DFT results

According to DFT (PBEsol), a dilute Cr solute in TiTa₃C₄ [Pm3̄m] has a solution energy of Cr on the Ti site of 0.66 eV, a Ti-site substitutional solution enthalpy of Cr at solute saturation of 1.01 eV and a volume change per Cr atom substituting for Ti of -1.7 Å³. According to DFT (PBEsol), a dilute Cr solute in Ti₃GaC₂ MAX phase has a solution energy of Cr on the Ti site of -0.34 eV, a Ti-site substitutional solution enthalpy of Cr at solute saturation of -0.07 eV and a volume change per Cr atom substituting for Ti of -5.4 Å³.